DFT results

rhombohedral ordered Sn₀.₅Ge₂.₅N₄ (space group #166), Ga incorporated on the Ge sublattice (Ga_Ge) (4-fold site), 20% Ga-doped | WC | total magnetization of the cell: 0.969 μ_B | maximum local spin moment: 0.122 μ_B
LaLuO3 (space group Pnma), (001) surface, 8.7 Å film | DFT-PBE | VBM depth below vacuum: 5.20 eV